Calculated properties

According to DFT (r2SCAN), a Ga atom (bonded to 4 O; 3.46 Å from the defect) at an O vacancy holding two H (charge +2; as one H on metal and a hydroxyl; the missing O was bonded to 1 In, 1 Ga and 1 Zn; nearest metals In at 2.0 Å, Ga at 2.0 Å, Zn at 2.5 Å, Zn at 2.9 Å and Ga at 2.9 Å) in InGaZnO4 (amorphous, quench rate = 3 K/ps) (remark: such values missed their lab check; a learned potential made the glass) has a ⁷¹Ga quadrupolar coupling constant C_Q of -18.0 MHz and an electric field gradient asymmetry parameter of 0.20.